DFT results

HoTi2Al [P-1] / r²SCAN / E_form: -0.2 eV/atom
Hg3CdO4 (10-11) surface [R-3m] / r2SCAN+rVV10 / E_surf: 0.6 J m⁻²
Y2PtO5 [C2/c] / r²SCAN / E_form: -2.6 eV/atom
AgRuO(PO4) [Pnna] / r2SCAN+rVV10 / net spin moment: 0.0 μB per atom
Mn3RuGaSb5 [P3m1] / r2SCAN+rVV10 (remark: the magnetic order is undecided) / net spin moment: 1.1 μB per atom
Cr2Cu5Ga3 [P21/m] / r²SCAN / largest local moment: 2.79 μB / magnetization: 0.03 T / abs(P(EF)): 1 % / E(lowest non-FM order) − E(FM): -278 meV per magnetic atom
C2NF3 [Pnma] / HSE06+D3 / theoretical Eg^dir: 9.19 eV / density ρ: 1.61 g cm⁻³ / decomposition energy (negative if stable): 366 meV/atom
Mo9Si [P63/mmc] / r²SCAN / E_form: 0.2 eV/atom
ScHf3N5 [Cm] / r²SCAN / mean atomic volume: 13 Å³ per atom
CuMg4Ni3O8 [C2/m] / r2SCAN+U / density ρ: 5.20 g cm⁻³ / decomposition energy (negative if stable): 36 meV/atom
Mn3FeB16 [P2/m] / r²SCAN / shear modulus: 253 GPa / Young's modulus of elasticity: 583 GPa
L10 CrPt (001) surface / r²SCAN / E_surf: 2.5 J m⁻²
CoNi3 [P63/mmc] / PBEsol / net spin moment: 0.9 μB per atom; vs experiment: Co0.25Ni0.75 (alloy, Fm-3m): saturation moment per atom = 0.89 μB
La5Cr5O14 [C2/c] / r2SCAN+U / E_form: -3.1 eV/atom
Mn4NiIr2Ga (001) surface [I-4m2] / r²SCAN / E_surf: 2.0 J m⁻²
Ni2Mo3Cl14 [C2/m] / r2SCAN+U+rVV10 / E_form: -1.1 eV/atom
Bi2SnO4 [P1] / r2SCAN+rVV10 / theoretical Eg^dir: 0.47 eV
Zr3CoZn [Cmmm] / r²SCAN / E_form: -0.2 eV/atom
YFe3 (10-11) surface [R-3m] / r²SCAN / E_surf: 1.7 J m⁻²
MgW2O6 [Pbcn] / r2SCAN+U / mean atomic volume: 11 Å³ per atom
ZnIn2SnO6 [Pcca] / r2SCAN+rVV10 / mean atomic volume: 12 Å³ per atom
Mn3Zn2Ge5 [Amm2] / r²SCAN / mean atomic volume: 18 Å³ per atom
CaTiP2O6 [P312] / r2SCAN+U / net spin moment: 0.0 μB per atom
RuOs2O6 [P42/mnm] / r²SCAN / shear modulus: 108 GPa / Young's modulus of elasticity: 287 GPa